Formula; Symmetry; Case; Method; Result
MoN; Pnma; bound P–vacancy pair, with the vacancy on the Mo site,, P adjacent to 3 N; r2SCAN meta-GGA; "ħω_min of the three P normal modes (frozen host) 38 meV; second-lowest of the three local vibrational mode energies of P (host atoms fixed) 41 meV; ħω_max of the three P modes (fixed host) 53 meV"
Ti₂N; P4₂/mnm; migration of the P interstitial, equilibrium configuration P replacing N (host N ejected), highest transition state on the [001] path, P with 6 Ti and 2 N nearest neighbours; r2SCAN meta-GGA; "ħω of P (softer of two modes perpendicular to the path, fixed host) 54 meV; higher P vibrational frequency ħω normal to the jump path in a rigid host lattice 69 meV"
AuAl₂; Fm3̄m; bound P–vacancy pair, with the vacancy on the Au site,, P adjacent to 8 Al; r2SCAN meta-GGA; "ħω_min of the three P normal modes (frozen host) 24 meV; second-lowest of the three local vibrational mode energies of P (host atoms fixed) 24 meV; ħω_max of the three P modes (fixed host) 24 meV"
RhSi; Pnma; interstitial P atom (Pᵢ), other low-energy position, P in place of a host Si pushed off-site, P neighbors Rh ×6 and Si ×2, P offset 0.07 Å from the nearest regular Si lattice site; r2SCAN meta-GGA; "ħω_min of the three P normal modes (frozen host) 35 meV; second-lowest of the three local vibrational mode energies of P (host atoms fixed) 40 meV; ħω_max of the three P modes (fixed host) 44 meV"
Ru₂Al₃; I4/mmm; interstitial P atom (Pᵢ), P at its preferred site, with 2 Al and 4 Ru in its coordination shell; r2SCAN meta-GGA; "ħω_min of the three P normal modes (frozen host) 55 meV; second-lowest of the three local vibrational mode energies of P (host atoms fixed) 55 meV; ħω_max of the three P modes (fixed host) 56 meV"
RhAl; Pm-3m; P migration by the interstitial mechanism, at the highest saddle for diffusion in three dimensions, P next to 3 Al and 2 Rh, host Al displaced off the lattice sites; r2SCAN meta-GGA; "ħω of P (softer of two modes perpendicular to the path, fixed host) 61 meV; higher P vibrational frequency ħω normal to the jump path in a rigid host lattice 65 meV"